Simulation summary

1. Hf2ON2 in #1: r²SCAN shifted to the HSE06 gap onset of direct absorption at 1 per μm 3.57 eV, theoretical onset above band gap 0.57 eV, onset of direct absorption at 10 per μm 4.20 eV, direct absorption at 589 nm 0.00 per μm, efficiency of an ideal solar cell 0.5 μm thick by direct absorption 1.3 %
2. C24H20AsI in I-4: r²SCAN+rVV10 shifted to the HSE06 gap onset of direct absorption at 1 per μm 3.12 eV, theoretical onset above band gap 0.01 eV, onset of direct absorption at 10 per μm 3.55 eV, direct absorption at 589 nm 0.00 per μm, efficiency of an ideal solar cell 0.5 μm thick by direct absorption 3.3 %
3. Rb2ScInO4 in #164: r²SCAN shifted to the HSE06 gap onset of direct absorption at 1 per μm 4.35 eV, theoretical onset above band gap 0.14 eV, onset of direct absorption at 10 per μm 5.09 eV, direct absorption at 589 nm 0.00 per μm, efficiency of an ideal solar cell 0.5 μm thick by direct absorption 0.0 %
4. AcAgF4 in P4/mmm: r²SCAN shifted to the HSE06 gap onset of direct absorption at 1 per μm 6.14 eV, theoretical onset above band gap 1.50 eV, onset of direct absorption at 10 per μm 7.61 eV, direct absorption at 589 nm 0.00 per μm, efficiency of an ideal solar cell 0.5 μm thick by direct absorption 0.0 %
5. Ba2HoO3Cl in #129: r²SCAN shifted to the HSE06 gap (remark: 4f levels left out) onset of direct absorption at 1 per μm 5.59 eV, theoretical onset above band gap 0.71 eV, onset of direct absorption at 10 per μm 6.21 eV, direct absorption at 589 nm 0.00 per μm, efficiency of an ideal solar cell 0.5 μm thick by direct absorption 0.0 %
6. CsFe2P5O16 in #7: r²SCAN+U shifted to the HSE06 gap onset of direct absorption at 1 per μm 4.15 eV, theoretical onset above band gap 0.00 eV, onset of direct absorption at 10 per μm 4.28 eV, direct absorption at 589 nm 0.00 per μm, efficiency of an ideal solar cell 0.5 μm thick by direct absorption 0.0 %
7. BiAlO3 in #15: r²SCAN shifted to the HSE06 gap + SOC onset of direct absorption at 1 per μm 3.10 eV, theoretical onset above band gap 0.08 eV, onset of direct absorption at 10 per μm 3.92 eV, direct absorption at 589 nm 0.00 per μm, efficiency of an ideal solar cell 0.5 μm thick by direct absorption 3.3 %
8. ZnSeO3 in Pbca: r²SCAN shifted to the HSE06 gap onset of direct absorption at 1 per μm 5.80 eV, theoretical onset above band gap 0.01 eV, onset of direct absorption at 10 per μm 6.00 eV, direct absorption at 589 nm 0.00 per μm, efficiency of an ideal solar cell 0.5 μm thick by direct absorption 0.0 %
9. C6H18Cl2O6P2Pd in #9: r²SCAN+rVV10 shifted to the HSE06 gap onset of direct absorption at 1 per μm 4.57 eV, theoretical onset above band gap 0.02 eV, onset of direct absorption at 10 per μm 4.60 eV, direct absorption at 589 nm 0.00 per μm, efficiency of an ideal solar cell 0.5 μm thick by direct absorption 0.0 %
10. MnPd3O8 in #166: r²SCAN shifted to the HSE06 gap onset of direct absorption at 1 per μm 3.17 eV, theoretical onset above band gap 0.06 eV, onset of direct absorption at 10 per μm 3.31 eV, direct absorption at 589 nm 0.00 per μm, efficiency of an ideal solar cell 0.5 μm thick by direct absorption 3.0 %
11. RaLa2PtO5 in #127: r²SCAN shifted to the HSE06 gap onset of direct absorption at 1 per μm 4.03 eV, theoretical onset above band gap 0.30 eV, onset of direct absorption at 10 per μm 4.22 eV, direct absorption at 589 nm 0.00 per μm, efficiency of an ideal solar cell 0.5 μm thick by direct absorption 0.0 %
12. CaMn3(CO3)4 in #155: r²SCAN+U shifted to the HSE06 gap onset of direct absorption at 1 per μm 5.25 eV, theoretical onset above band gap 0.10 eV, onset of direct absorption at 10 per μm 5.73 eV, direct absorption at 589 nm 0.00 per μm, efficiency of an ideal solar cell 0.5 μm thick by direct absorption 0.0 %
13. LaBiV2O8 in I-4m2: r²SCAN shifted to the HSE06 gap onset of direct absorption at 1 per μm 4.71 eV, theoretical onset above band gap 0.25 eV, onset of direct absorption at 10 per μm 4.75 eV, direct absorption at 589 nm 0.00 per μm, efficiency of an ideal solar cell 0.5 μm thick by direct absorption 0.0 %
14. GaTc3O12 in #161: r²SCAN shifted to the HSE06 gap onset of direct absorption at 1 per μm 4.80 eV, theoretical onset above band gap 0.02 eV, onset of direct absorption at 10 per μm 4.87 eV, direct absorption at 589 nm 0.00 per μm, efficiency of an ideal solar cell 0.5 μm thick by direct absorption 0.0 %
15. SrAsO3 in Cm: r²SCAN shifted to the HSE06 gap onset of direct absorption at 1 per μm 4.97 eV, theoretical onset above band gap 0.50 eV, onset of direct absorption at 10 per μm 5.10 eV, direct absorption at 589 nm 0.00 per μm, efficiency of an ideal solar cell 0.5 μm thick by direct absorption 0.0 %
16. Ni3(AsO4)2 in #2: r²SCAN+U shifted to the HSE06 gap onset of direct absorption at 1 per μm 4.64 eV, theoretical onset above band gap 0.54 eV, onset of direct absorption at 10 per μm 4.92 eV, direct absorption at 589 nm 0.00 per μm, efficiency of an ideal solar cell 0.5 μm thick by direct absorption 0.0 %
17. Rb6PbBr8 in #148: r²SCAN shifted to the HSE06 gap + SOC onset of direct absorption at 1 per μm 4.11 eV, theoretical onset above band gap 0.04 eV, onset of direct absorption at 10 per μm 4.11 eV, direct absorption at 589 nm 0.00 per μm, efficiency of an ideal solar cell 0.5 μm thick by direct absorption 0.0 %
18. Rb2TeO3 in P-3: r²SCAN shifted to the HSE06 gap onset of direct absorption at 1 per μm 4.96 eV, theoretical onset above band gap 0.18 eV, onset of direct absorption at 10 per μm 5.10 eV, direct absorption at 589 nm 0.00 per μm, efficiency of an ideal solar cell 0.5 μm thick by direct absorption 0.0 %
19. KBrF4 in #140: r²SCAN shifted to the HSE06 gap onset of direct absorption at 1 per μm 6.44 eV, theoretical onset above band gap 1.32 eV, onset of direct absorption at 10 per μm 6.64 eV, direct absorption at 589 nm 0.00 per μm, efficiency of an ideal solar cell 0.5 μm thick by direct absorption 0.0 %
20. K2HgReCl8 in #10: r²SCAN+rVV10 shifted to the HSE06 gap onset of direct absorption at 1 per μm 3.21 eV, theoretical onset above band gap 0.41 eV, onset of direct absorption at 10 per μm 4.43 eV, direct absorption at 589 nm 0.00 per μm, efficiency of an ideal solar cell 0.5 μm thick by direct absorption 2.9 %
21. RbCoAsF6 in P1: r²SCAN+U shifted to the HSE06 gap onset of direct absorption at 1 per μm 5.66 eV, theoretical onset above band gap 0.65 eV, onset of direct absorption at 10 per μm 6.85 eV, direct absorption at 589 nm 0.00 per μm, efficiency of an ideal solar cell 0.5 μm thick by direct absorption 0.0 %
22. Li2UO4 in #62: r²SCAN shifted to the HSE06 gap onset of direct absorption at 1 per μm 4.10 eV, theoretical onset above band gap 0.14 eV, onset of direct absorption at 10 per μm 4.54 eV, direct absorption at 589 nm 0.00 per μm, efficiency of an ideal solar cell 0.5 μm thick by direct absorption 0.0 %
23. Tl2ZnI4 in #4: r²SCAN shifted to the HSE06 gap + SOC onset of direct absorption at 1 per μm 3.13 eV, theoretical onset above band gap 0.12 eV, onset of direct absorption at 10 per μm 3.45 eV, direct absorption at 589 nm 0.00 per μm, efficiency of an ideal solar cell 0.5 μm thick by direct absorption 3.3 %
24. C12H30IN6NaO6 in #148: r²SCAN+rVV10 shifted to the HSE06 gap onset of direct absorption at 1 per μm 5.12 eV, theoretical onset above band gap 0.17 eV, onset of direct absorption at 10 per μm 6.37 eV, direct absorption at 589 nm 0.00 per μm, efficiency of an ideal solar cell 0.5 μm thick by direct absorption 0.0 %
25. Li3TlIn2O6 in #12: r²SCAN shifted to the HSE06 gap onset of direct absorption at 1 per μm 3.51 eV, theoretical onset above band gap 0.48 eV, onset of direct absorption at 10 per μm 4.04 eV, direct absorption at 589 nm 0.00 per μm, efficiency of an ideal solar cell 0.5 μm thick by direct absorption 1.2 %
26. CaAuF5 in #2: r²SCAN shifted to the HSE06 gap onset of direct absorption at 1 per μm 4.76 eV, theoretical onset above band gap 0.12 eV, onset of direct absorption at 10 per μm 5.82 eV, direct absorption at 589 nm 0.00 per μm, efficiency of an ideal solar cell 0.5 μm thick by direct absorption 0.0 %
27. FrNaSO4 in P21/m: r²SCAN shifted to the HSE06 gap onset of direct absorption at 1 per μm 7.69 eV, theoretical onset above band gap 1.33 eV, onset of direct absorption at 10 per μm 8.32 eV, direct absorption at 589 nm 0.00 per μm, efficiency of an ideal solar cell 0.5 μm thick by direct absorption 0.0 %
28. U2O3Br4 in #12: r²SCAN+rVV10 shifted to the HSE06 gap onset of direct absorption at 1 per μm 3.56 eV, theoretical onset above band gap 0.78 eV, onset of direct absorption at 10 per μm 4.06 eV, direct absorption at 589 nm 0.00 per μm, efficiency of an ideal solar cell 0.5 μm thick by direct absorption 1.8 %
29. Al3O3(PO4) in #160: r²SCAN shifted to the HSE06 gap onset of direct absorption at 1 per μm 7.81 eV, theoretical onset above band gap 0.40 eV, onset of direct absorption at 10 per μm 8.78 eV, direct absorption at 589 nm 0.00 per μm, efficiency of an ideal solar cell 0.5 μm thick by direct absorption 0.0 %
30. CaLaMgNbO6 in #8: r²SCAN shifted to the HSE06 gap onset of direct absorption at 1 per μm 5.31 eV, theoretical onset above band gap 0.14 eV, onset of direct absorption at 10 per μm 5.51 eV, direct absorption at 589 nm 0.00 per μm, efficiency of an ideal solar cell 0.5 μm thick by direct absorption 0.0 %
31. Mg(HF2)2 in #70: r²SCAN shifted to the HSE06 gap onset of direct absorption at 1 per μm 10.12 eV, theoretical onset above band gap 0.21 eV, onset of direct absorption at 10 per μm 10.73 eV, direct absorption at 589 nm 0.00 per μm, efficiency of an ideal solar cell 0.5 μm thick by direct absorption 0.0 %
32. Nb3AsP6O24 in #146: r²SCAN shifted to the HSE06 gap onset of direct absorption at 1 per μm 3.21 eV, theoretical onset above band gap 0.04 eV, onset of direct absorption at 10 per μm 3.83 eV, direct absorption at 589 nm 0.00 per μm, efficiency of an ideal solar cell 0.5 μm thick by direct absorption 2.6 %